compound, symmetry, system, theory, remark, formation energy per atom [eV atom⁻¹]
Re3VS4Te4, "R3m, no. 160", -, GGA-PBEsol, -, -0.5
Ba3Mg4La, P4/mmm, -, r²SCAN, -, -0.1
Ti-Li-Pd-Zn compound Ti8LiPdZn2, "I4/mmm, no. 139", -, GGA-PBEsol, -, -0.2
AlNb4Mo5, P4/mmm, -, PET-OMAD-S (machine-learned potential), -, -0.1
Pt3SSe5, "P31m, no. 157", -, MACE-MPA-0+D3(BJ) (machine-learned potential), doubtful: it relaxed to a cell whose proportions differ from the given one's by over 8%, -0.4
Ti3V2C3N2, "I4/mmm, no. 139", -, r²SCAN+SOC, doubtful: it includes the strain energy of another functional's geometry, -1.2
SnHg2ZnTe4 (tin mercury zinc telluride), "R3m, no. 160", -, r²SCAN, -, -0.2
PbZn5S4Te2, R3, -, SevenNet-l3i5 (machine-learned potential), -, -0.6
GeCl3F3Si, "C2/m, no. 12", -, r²SCAN+rVV10, -, -1.9
iron thiogallate (FeGa2S4), "P-3m1, no. 164", FM state, rev-vdW-DF2, -, -0.6
TiNbSb (titanium niobium antimonide), "P4/nmm, no. 129", -, vdW-DF3-opt1, doubtful: it includes the strain energy of another functional's geometry, -0.3
MgHgSn2P4 (magnesium mercury tin phosphide), "I-4, no. 82", -, r²SCAN, -, -0.2